Simulation summary

PtMg3Y3Ge2 in P-62m was studied in r2SCAN, where its Y 4d PDOS per atom integrated over occupied states equals 2.2, its mean energy of the filled yttrium 4d states measured from the Fermi level equals -2.05 eV, its Pt 5d PDOS per atom integrated over occupied states equals 9.2, its mean energy of the filled platinum 5d states measured from the Fermi level equals -3.31 eV, its Ge 4s PDOS per atom integrated over occupied states equals 1.4 and its mean energy of the filled germanium 4s states measured from the Fermi level equals -8.55 eV.